{"compound": "monoclinic boron sulfide", "space_group": "P21/c, monoclinic", "method": "r2SCAN+rVV10 with independent particles and HSE06's gap, at 589 nm", "birefringence at 589 nm, if that lies below the direct gap": 0.737, "refractive index at 589 nm, if that lies below the direct gap": 2.31}
{"compound": "orthorhombic Rb2Pt3S4", "space_group": "Fmmm, orthorhombic", "method": "r2SCAN+rVV10 with independent particles and HSE06's gap, at 589 nm", "birefringence at 589 nm, if that lies below the direct gap": 0.074, "refractive index at 589 nm, if that lies below the direct gap": 2.72}
{"compound": "BS2", "space_group": "P21/c", "method": "r2SCAN with independent particles and HSE06's gap, at 589 nm", "birefringence at 589 nm, if that lies below the direct gap": 0.738, "refractive index at 589 nm, if that lies below the direct gap": 2.17}
{"compound": "monoclinic K2ZrSe3", "space_group": "C2/m, monoclinic", "method": "r2SCAN with independent particles and HSE06's gap, at 589 nm", "birefringence at 589 nm, if that lies below the direct gap": 0.116, "refractive index at 589 nm, if that lies below the direct gap": 2.27}
{"compound": "tetragonal Na2ZnNCl", "space_group": "P4/mmm, tetragonal", "method": "r2SCAN+rVV10 with independent particles and HSE06's gap, at 589 nm", "birefringence at 589 nm, if that lies below the direct gap": 0.372, "refractive index at 589 nm, if that lies below the direct gap": 1.99}
{"compound": "cubic NaSrHfSbO6", "space_group": "F-43m, cubic", "method": "r2SCAN with independent particles and HSE06's gap, at 589 nm", "birefringence at 589 nm, if that lies below the direct gap": 0.000, "refractive index at 589 nm, if that lies below the direct gap": 1.90}
{"compound": "orthorhombic potassium cadmium fluoride", "space_group": "Pnma, orthorhombic", "method": "r2SCAN with independent particles and HSE06's gap, at 589 nm", "birefringence at 589 nm, if that lies below the direct gap": 0.001, "refractive index at 589 nm, if that lies below the direct gap": 1.49}
{"compound": "monoclinic Sb2SiS2F6", "space_group": "C2, monoclinic", "method": "r2SCAN+rVV10 with independent particles and HSE06's gap, at 589 nm", "birefringence at 589 nm, if that lies below the direct gap": 0.108, "refractive index at 589 nm, if that lies below the direct gap": 2.05}
{"compound": "orthorhombic I3Cl", "space_group": "Pmmn, orthorhombic", "method": "r2SCAN+rVV10 with independent particles and HSE06's gap, at 589 nm", "birefringence at 589 nm, if that lies below the direct gap": 1.903, "refractive index at 589 nm, if that lies below the direct gap": 3.04}
{"compound": "orthorhombic NaCuS", "space_group": "Pnma, orthorhombic", "method": "r2SCAN+rVV10 with independent particles and HSE06's gap, at 589 nm", "birefringence at 589 nm, if that lies below the direct gap": 0.666, "refractive index at 589 nm, if that lies below the direct gap": 2.29}
{"compound": "Hg3ZrTe2Br6", "space_group": "R-3m", "method": "r2SCAN+rVV10 with independent particles and HSE06's gap, at 589 nm", "birefringence at 589 nm, if that lies below the direct gap": 0.014, "refractive index at 589 nm, if that lies below the direct gap": 2.49}
{"compound": "Ca11Si4O18S", "space_group": "I4/mmm", "method": "r2SCAN with independent particles and HSE06's gap, at 589 nm", "birefringence at 589 nm, if that lies below the direct gap": 0.015, "refractive index at 589 nm, if that lies below the direct gap": 1.77}